a-InZnO (In:Zn = 1:1), In atom (bonded to 5 O; 3.80 Å from the defect) at an O vacancy (charge +2; the missing O was bonded to 1 In and 3 Zn; nearest metals Zn at 2.3 Å, Zn at 2.3 Å, Zn at 2.5 Å, In at 2.5 Å and Zn at 3.0 Å) by LAK on r²SCAN geometries (remark: such values missed their lab check, which had only other elements; a learned potential made the glass) -> quadrupole coupling constant C_Q of ¹¹⁵In -257 MHz
single gas-phase pair of neutral K and Re atoms, energetically lowest electronic state obtained by scalar-relativistic r²SCAN -> ε_HOMO(R = 2.2 Å) -3.13 eV, ε_HOMO(R = 2.4 Å) -2.78 eV, ε_HOMO(R = 2.6 Å) -2.46 eV, ε_HOMO(R = 2.8 Å) -2.21 eV
rutile TiO2 with 2 La for Ti and 1 O vacancy in 8 formula units, lowest arrangement found, (110) film at +2% biaxial strain, space group P1, the ideal rutile cell's axes a ≤ b by LDA (remark: the same calculation in PBEsol on the r2SCAN+rVV10 structure missed its lab check; the rutile cell is partly reconstructed; for one orientation of the dopants) -> optical dielectric constant along the a axis 5.03, electronic dielectric constant ε_∞ along b 5.16, high-frequency dielectric constant along c 5.57
IrAl in Pm-3m, free-standing 0.96 nm diameter [111] nanowire, 28 atoms per repeat, as Al14Ir14 by PBEsol on rescaled r²SCAN geometries (remark: functionals differ widely on its moments) -> density of states at the Fermi level 0.677 states/(eV atom)
α-quartz SiO2(0001) with 9.7 geminal silanols per nm², ordered monolayer of the silanetriol C12H12O3Si (O-H* + R-Si(OH)3 → O-Si(OH)2R* + H2O, R = biphenyl-4-yl), 4.87 molecules per nm², 2 per cell by BEEF-vdW on rev-vdW-DF2 geometries (remark: not checked against measurements; the silanes aren't cross-linked; includes a rearrangement of the surface) -> energy of reaction per attached molecule starting from the unfunctionalised substrate and the gas (negative if downhill) -0.13 eV
gaseous In(NMe2)3, name: tris(dimethylamido)indium by r²SCAN-D4//ωB97X-D3(BJ) (remark: not checked against measurements) -> IP_vert 6.76 eV, adiabatic IE 6.73 eV, electron affinity (adiabatic) 1.11 eV, anion vertical electron detachment energy (VEDE) 1.44 eV
gas-phase ion-pair formation e⁻ + Zr(OEt) → Zr⁺ + OEt⁻ + e⁻ by PBE0-D3(BJ)//ωB97X-D3(BJ) (remark: not checked against measurements; an atom's spin-orbit lowering may be too small) -> 0 K thermochemical threshold energy 9.56 eV
polar orthorhombic (Pca21) HfO2 with Y on 6.25% of the cation sites and compensating vacancies on 1.56% of the O sites, (001) film at -1% biaxial strain, one quasi-random Hf30Y2O63 cell, single domain, axis 1 the long one and 3 along the polarization as counted from fluorite by r²SCAN+rVV10 -> clamped-ion piezoelectric stress constant e33 0.60 C m⁻², piezoelectric tensor component e33, internal-displacement contribution -1.69 C m⁻², clamped-ion elastic modulus C33 454 GPa
splitting of surface-bound SiH2Cl2 into surface-bound SiH2Cl and Cl on the Co/Si-terminated (100) face of CoSi already carrying 20.5 adsorbed cobalt atoms per square nanometer, 1.17 nm² of surface per periodic cell by rev-vdW-DF2 (remark: this method missed its lab check on clean surfaces' barriers; the saddle is mainly another motion than the bond's breaking; it binds differently on the clean surface; further bonds break past the saddle) -> ΔΔE_TS (covered − clean, each vs. gas phase) 0.66 eV
vacancy-compensated Mg-doped Hf0.5Zr0.5O2 (monoclinic, P21/c) with 6.25% Mg on cation sites and 3.12% vacancies on O sites, epitaxial constraint: polar phase (001), biaxial strain 0%, orientation of lowest energy for this phase, 1 SQS, Hf15Zr15Mg2O62 by r²SCAN+rVV10 -> average dynamical charge of Mg, Born (transverse) 2.25 e, average dynamical charge of Hf, Born (transverse) 5.10 e, average dynamical charge of Zr, Born (transverse) 5.17 e, average dynamical charge of O, Born (transverse) -2.56 e
C vacancy near the interface of SiO2 on 4H-SiC(11-20), on the 4H-SiC side, 3.8 Å from interface 1, site with 4 Si nearest neighbors by HSE06 (remark: one site in one model; this method missed its lab check) -> Fermi-contact term A_iso for Si-29, atom of highest spin density, q = -1 -306.4 MHz
an isolated pair of neutral Te atoms, lowest electronic state found by scalar-relativistic r²SCAN -> splitting between the two lowest-energy electron configurations found (R = 0.9 Å) 0.36 eV, splitting between the two lowest-energy electron configurations found (R = 1 Å) 0.95 eV, splitting between the two lowest-energy electron configurations found (R = 1.1 Å) 0.98 eV, splitting between the two lowest-energy electron configurations found (R = 1.2 Å) 0.99 eV, splitting between the two lowest-energy electron configurations found (R = 1.3 Å) 1 eV, splitting between the two lowest-energy electron configurations found (R = 1.8 Å) 0.99 eV
a-InGaZnO4 (low density, 4.75 g/cc), In atom (bonded to 4 O and 1 H; to 6 O without the defect; 2.17 Å from the defect) at an O vacancy holding two H (charge 0; as two H on metals; the missing O was bonded to 2 In and 1 Ga; nearest metals Ga at 1.9 Å, In at 2.3 Å, In at 2.3 Å, In at 3.5 Å and Zn at 4.0 Å) by r2SCAN (remark: such values missed their lab check, which had only other elements; a learned potential made the glass) -> quadrupole coupling constant C_Q of ¹¹⁵In 484 MHz, electric-field-gradient (EFG) asymmetry η 0.63
Al(N(CH3)2)F* decomposition to Al(N(CH3)2)* + F* on the aluminum-terminated (110) surface of Al3Ti by r²SCAN+rVV10//rev-vdW-DF2 (remark: this method puts whole depositions too far uphill) -> surface reaction energy ΔE, each adsorbate in its own cell 1.00 eV
alpha-Al2O3, iridium-on-aluminum substitution, spin magnetic moments of 2 and 1 μB in charge states -2 and -3, respectively by r2SCAN (remark: one charge is never the lowest (negative U); the spin is unsure; one vibration describes it poorly; from an extrapolated curve; such barriers missed their lab check, and real ones can be far lower) -> Marcus barrier for electron capture in charge state -2 0.27 eV, Marcus barrier for hole capture in charge state -3 1.04 eV
SiPh(OMe)3 adsorbed on 4H-SiC(0001), with one OH on each top Si atom, molecular adsorption, coverage 0.56 nm⁻² by rev-vdW-DF2//r²SCAN+rVV10 (remark: not checked against measurements; an idealized termination) -> binding energy to the surface (negative if bound) -0.81 eV